DFT results

cubic ScTiMn4 [#216]; DFT-r2SCAN (remark: doubtful); net moment 0.58 μB per atom
hexagonal ScHBr2 [#194]; rev-vdW-DF2+U+SOC; calculated band gap 2.37 eV
BaTiN2 [P4/nmm]; GAM; lowest optical phonon at the zone centre (negative if imaginary) 79.98 cm⁻¹
tetragonal CaGeC [#129]; DFT-PBEsol; energy of formation 0.15 eV per atom
tetragonal SrGe2Bi [#123]; WC (remark: doubtful); mean Fermi velocity 5.406 10⁵ m/s
Al5P2AsBi2 [C2]; DFT-HSE06; energy of formation -0.38 eV per atom
trigonal Sc3Rh2 [#164]; DFT-r2SCAN; energy of formation -0.83 eV per atom
tetragonal HfZrCu [#123]; BEEF-vdW; volume 19.3 Å³ per atom
Se [C2221]; HSE06+D3(BJ); calculated band gap 2.16 eV [measured: Se (gray, helical chains, P3121): band gap 1.84 eV]
triclinic LuMoO4Br [#2], -0.8% uniaxial strain parallel to [001]; MGGAC; calculated smallest direct gap 2.825 eV
orthorhombic AgInSeS [#24]; r2SCAN+D4 (remark: doubtful: it includes the strain energy of another functional's geometry); energy of mixing from AgInSe2 and AgInS2 in the I-42d structure 2.234 meV/atom
monoclinic CaOCl [#12]; r2SCAN+D3(BJ); volume 19.2 Å³ per atom
tetragonal Cs2KZrOF5 [#107]; WC; volume 19.9 Å³ per atom
tetragonal CaAg3Ga [#107]; DFT-HSE06 (remark: doubtful: it includes the strain energy of another functional's geometry); energy of formation -0.19 eV per atom
rhombohedral gadolinium orthogallate (GdGaO3) [#161]; DFT-HSE06; mean electron mass 0.44 electron masses
orthorhombic Ca2ZnNi2 [#71], (100) in-plane biaxial strain of -0.8%; DFT-HSE06; density of states within about 0.2 eV of the Fermi level 0.387 states/eV per atom; energy relative to the unstrained cell 0.704 meV/atom; mean in-plane stress, positive in tension -0.645 GPa
MgRuPb2O6 [C2/m]; HSE03; density of states within about 0.2 eV of the Fermi level 0.172 states/eV per atom; spin polarisation near the Fermi level 95.72 %; largest spin moment on one atom 1.501 μB
trigonal Ti6Ga2O [#164]; DFT-PBEsol (remark: without LO-TO splitting); top optical phonon 510 cm⁻¹
hexagonal Sr2PdAl2Ga [#187]; rSCAN; density of states within about 0.2 eV of the Fermi level 0.629 states/eV per atom
IrPS [P213]; DFT-HSE06; lattice constant a 5.638 Å; density 9.460 g/cm³; mean distance to the nearest neighbour 2.220 Å; mean distance from Ir to its 6 nearest neighbours 2.366 Å [measured: IrPS (pyrite type): density 9.4 g/cm³ (298 K, X-ray density)]
CsHgInF6 [P312]; DFT-PBEsol (remark: without LO-TO splitting); top optical phonon 454 cm⁻¹
tetragonal Pd5CdSe [#123]; DFT-r2SCAN; resistivity from phonons at 300 K (in the basal plane) 29.41 μΩ cm; resistivity from phonons at 300 K (along c) 21.74 μΩ cm; electron-phonon coupling constant λ 0.273; electrons' mean free path at 300 K 11.97 nm
tetragonal AgAlSiSe4 [#82]; DFT-PBEsol; lowest optical phonon at the zone centre (negative if imaginary) 51.54 cm⁻¹; mean electronic relative permittivity 7.586; long-wavelength refractive index (mean over directions) 2.754
TiNbMoPt [F-43m], on the lattice of TiNbMoCo; DFT-HSE06; density of states within about 0.2 eV of the Fermi level 0.682 states/eV per atom; mean Fermi velocity 4.144 10⁵ m/s